Simulation summary

Sc3OsC4 (space group Immm) was studied in G₀W₀@r²SCAN, where its lifetime of electrons at 2 eV by G0W0 equals 7.1 fs, its inelastic mean free path of electrons at 2 eV by G0W0 equals 1.99 nm, its inelastic mean free path of electrons at 5 eV by G0W0 equals 0.5 nm, its lifetime of holes at 2 eV by G0W0 equals 5.2 fs and its inelastic mean free path of holes at 2 eV by G0W0 equals 2.2 nm.
YNi₂Ga₂ (space group P4/nmm, #129) was studied in G₀W₀@r²SCAN, where its lifetime of electrons at 2 eV by G0W0 equals 5.5 fs, its inelastic mean free path of electrons at 2 eV by G0W0 equals 3.28 nm, its inelastic mean free path of electrons at 5 eV by G0W0 equals 0.8 nm, its lifetime of holes at 2 eV by G0W0 equals 4.1 fs and its inelastic mean free path of holes at 2 eV by G0W0 equals 0.4 nm.
Within G₀W₀@r²SCAN, vanadium nitride (VN) (space group Fm3̄m, #225) (start: r²SCAN) is found to have a lifetime of electrons at 2 eV by G0W0 of 2.38 fs, an inelastic mean free path of electrons at 2 eV by G0W0 of 1.3 nm, a lifetime of holes at 2 eV by G0W0 of 2.9 fs, an inelastic mean free path of holes at 2 eV by G0W0 of 2.2 nm and an inelastic mean free path of electrons at 5 eV by G0W0 of 0.2 nm.
Within G₀W₀@r²SCAN, Fe2Al3Si (space group Fd-3m) is found to have a lifetime of electrons at 2 eV by G0W0 of 5.1 fs, an inelastic mean free path of electrons at 2 eV by G0W0 of 1.3 nm, an inelastic mean free path of electrons at 5 eV by G0W0 of 1.3 nm, a lifetime of holes at 2 eV by G0W0 of 3.6 fs and an inelastic mean free path of holes at 2 eV by G0W0 of 0.32 nm.
Within G₀W₀@r²SCAN, CaPt2Zn4 (space group P42/mnm) is found to have a lifetime of electrons at 2 eV by G0W0 of 8.9 fs, an inelastic mean free path of electrons at 2 eV by G0W0 of 4.7 nm, an inelastic mean free path of electrons at 5 eV by G0W0 of 0.9 nm, a lifetime of holes at 2 eV by G0W0 of 10.5 fs and an inelastic mean free path of holes at 2 eV by G0W0 of 4.1 nm.
Within G₀W₀@r²SCAN, ScTi₄N₄ (space group I4/m, #87) is found to have a lifetime of electrons at 2 eV by G0W0 of 4.6 fs, an inelastic mean free path of electrons at 2 eV by G0W0 of 0.82 nm, an inelastic mean free path of electrons at 5 eV by G0W0 of 0.3 nm, a lifetime of holes at 2 eV by G0W0 of 5.1 fs and an inelastic mean free path of holes at 2 eV by G0W0 of 1.2 nm.
Within G₀W₀@r²SCAN, MgAu₂ (space group Pnma, #62) (start: r²SCAN) is found to have a lifetime of electrons at 2 eV by G0W0 of 13.0 fs, an inelastic mean free path of electrons at 2 eV by G0W0 of 13.3 nm, a lifetime of holes at 2 eV by G0W0 of 12.1 fs, an inelastic mean free path of holes at 2 eV by G0W0 of 9.0 nm and an inelastic mean free path of electrons at 5 eV by G0W0 of 3.31 nm.
Ba₃CaGa₃ (space group P6₃/mmc, #194) was studied in G₀W₀@r²SCAN, where its lifetime of electrons at 2 eV by G0W0 equals 5.0 fs, its inelastic mean free path of electrons at 2 eV by G0W0 equals 1.0 nm, its inelastic mean free path of electrons at 5 eV by G0W0 equals 0.3 nm, its lifetime of holes at 2 eV by G0W0 equals 1.4 fs and its inelastic mean free path of holes at 2 eV by G0W0 equals 0.4 nm.
Within G₀W₀@r²SCAN, CaHf₃N₄ (space group Cmmm, #65) (start: r²SCAN) is found to have a lifetime of electrons at 2 eV by G0W0 of 6.0 fs, an inelastic mean free path of electrons at 2 eV by G0W0 of 4.2 nm, a lifetime of holes at 2 eV by G0W0 of 5.5 fs, an inelastic mean free path of holes at 2 eV by G0W0 of 4.1 nm and an inelastic mean free path of electrons at 5 eV by G0W0 of 1.2 nm.
Within G₀W₀@r²SCAN, Zr2BS (space group R-3m) is found to have a lifetime of electrons at 2 eV by G0W0 of 9.1 fs, an inelastic mean free path of electrons at 2 eV by G0W0 of 4.6 nm, an inelastic mean free path of electrons at 5 eV by G0W0 of 0.9 nm, a lifetime of holes at 2 eV by G0W0 of 6.9 fs and an inelastic mean free path of holes at 2 eV by G0W0 of 1.6 nm.
Sc2TeI2 (space group R-3m) was studied in G₀W₀@r²SCAN, where its lifetime of electrons at 2 eV by G0W0 equals 1.7 fs, its inelastic mean free path of electrons at 2 eV by G0W0 equals 0.3 nm and its inelastic mean free path of electrons at 5 eV by G0W0 equals 0.6 nm.
YZnSn (space group P63/mmc) was studied in G₀W₀@r²SCAN, where its lifetime of electrons at 2 eV by G0W0 equals 8.7 fs, its inelastic mean free path of electrons at 2 eV by G0W0 equals 4.7 nm, its inelastic mean free path of electrons at 5 eV by G0W0 equals 1.1 nm, its lifetime of holes at 2 eV by G0W0 equals 8.3 fs and its inelastic mean free path of holes at 2 eV by G0W0 equals 4.6 nm.